Calculated properties

Compound  Space group  Case  Theory  Remark  M_tot per cell [μB]  Highest spin magnetic moment among all atomic sites [μB]
copper cobalt sulfide  I4_1/amd, no. 141  neutral cobalt-on-copper antisite defect (Co_{Cu}), 28 atoms per supercell  PBE  doubtful  0.832  0.744